Computed values

Task: estimate the r2SCAN result for Ir$_2$Y$_3$La$_2$ (C2/m).
Answer: elastic stiffness constant C$_{44}$ 25.1 GPa, elastic stiffness constant C$_{55}$ 18.7 GPa, elastic stiffness constant C$_{66}$ 27.1 GPa, elastic stiffness constant C$_{15}$ 4.1 GPa, elastic stiffness constant C$_{25}$ -0.7 GPa and elastic stiffness constant C$_{35}$ -2.0 GPa